First-principles data

With r²SCAN, we obtain for an O atom (bonded to 1 In and 2 Ga; 3.24 Å from the defect) at an O vacancy (charge 0; the missing O was bonded to 1 In, 1 Ga and 2 Zn; nearest metals Zn at 1.4 Å, Zn at 1.7 Å, In at 2.3 Å, Ga at 2.7 Å and Ga at 3.1 Å) in melt-quenched amorphous InGaZnO4 (quench rate 3 K/ps) (remark: such values missed their lab check; a learned potential made the glass; includes a lasting rearrangement of the glass) a nuclear quadrupole coupling constant C_Q of ¹⁷O of 3.61 MHz and a quadrupolar asymmetry of 0.88.